DFT results

rev-vdW-DF2 run on amorphous SiO2 with 4.1 OH per nm², band of the O-H stretch of hydrogen-bonded OH bonded to Si (the higher in wavenumber of 2 such; 2 modes per cell), 1.5 nm² cell (remark: one small patch, and a learned potential made the glass) finished: mean length of the stretching bonds = 0.984 Å
rev-vdW-DF2 run on Si(100)-(2×1), with one H on each dimer atom, band of the Si-H stretch of SiH bonded to three Si (2 modes per cell) at the reacting site after the step Si-H* + Hf(NEtMe)4 → Si-Hf(NEtMe)3* + HNEtMe, 1.2 nm² cell (remark: the product may have lower forms) finished: mean length of the stretching bonds = 1.509 Å